{"formula": "AlVMoO4", "sg": "Imma", "xc": "derived from the RPA on the spins' coupling (on r²SCAN+U's orbitals)", "RPA energy of the ferromagnetic state relative to the most stable antiparallel order [meV per magnetic atom]": 445}